DFT results

Crystal  Functional  Remark  Result
a-Si$_{24.2}$P$_{5}$Al$_{4}$O$_{66.8}$  DFT-r2SCAN  a learned potential made the glass  ε$_{s}$ 4.15
amorphous Ge/Al-doped SiO$_{2}$ (16 cation % Ge and 6 cation % Al)  r2SCAN with HSE06's shift  a learned potential made the glass  calculated optical band gap E$_{g}$ from the Tauc plot 6.10 eV; index of refraction at 633 nm 1.499
a-Si$_{24.8}$Ca$_{20.3}$O$_{24.7}$N$_{30.2}$  DFT-r2SCAN  a learned potential made the glass  ε$_{s}$ 11.3
amorphous Zr59Hf34Ba7 oxide  r2SCAN with HSE06's shift  a learned potential made the glass  calculated optical band gap E$_{g}$ from the Tauc plot 5.21 eV; index of refraction at 633 nm 2.102
amorphous Sb45Te55  r2SCAN with HSE06's shift  a learned potential made the glass; this method failed a lab check: Tauc gap, between like materials  calculated optical band gap E$_{g}$ from the Tauc plot 0.697 eV
a-ZTO (Zn:Sn = 77:23)  r2SCAN with HSE06's shift  a learned potential made the glass  index of refraction at 633 nm 2.065
a-In$_{26.5}$Mg$_{8.7}$Zn$_{8.2}$O$_{56.6}$  r2SCAN with HSE06's shift  a learned potential made the glass  index of refraction at 633 nm 2.054
amorphous Si53Mg39B8 oxynitride with 15% N  r2SCAN+rVV10  a learned potential made the glass  mean bond length 1.804 Å; formation energy -2.65 eV/atom
amorphous Ge10As6Ga6Se69.4Te8.6  r2SCAN+D3  a learned potential made the glass  formation energy -0.111 eV/atom
a-Al$_{14.3}$Hf$_{13.6}$Si$_{7.9}$O$_{64.3}$  DFT-r2SCAN  a learned potential made the glass  ε$_{s}$ 10.9
amorphous germanium-tellurium-sulfur (30 at.% Ge, 34 at.% Te and 36 at.% S)  r2SCAN with HSE06's shift  a learned potential made the glass; this method failed a lab check: Tauc gap, between like materials  calculated optical band gap E$_{g}$ from the Tauc plot 0.817 eV
amorphous germanium-arsenic-selenium (27 at.% Ge, 33 at.% As and 40 at.% Se)  DFT-HSE06  a learned potential made the glass  calculated band gap excluding tail states 1.88 eV